Calculated properties

We ran G0W0@ωB97X-D3(BJ)//ωB97X-D3(BJ) on gaseous C6F14 (name: perfluorohexane) (remark: not checked against measurements) and found that its electron binding energy of occupied level 18, numbered downward from the highest with degenerate levels taken together is 23.5 eV, its electron binding energy of occupied level 19, numbered downward from the highest with degenerate levels taken together is 24.5 eV, its electron binding energy of occupied level 20, numbered downward from the highest with degenerate levels taken together is 25.8 eV, its electron binding energy of occupied level 21, numbered downward from the highest with degenerate levels taken together is 26.9 eV, its electron binding energy of occupied level 22, numbered downward from the highest with degenerate levels taken together is 27.5 eV and its electron binding energy of occupied level 23, numbered downward from the highest with degenerate levels taken together is 39.2 eV.